When C7H10O5 (P21) (at 1.5 GPa) is calculated with r2SCAN+D3(BJ) (remark: doubtful: two programs disagree under rVV10), the CBM effective mass is 3.86 m_e. When TaTi3Si4C8 (R3m) is calculated with r2SCAN, the theoretical band-gap energy is 0.00 eV.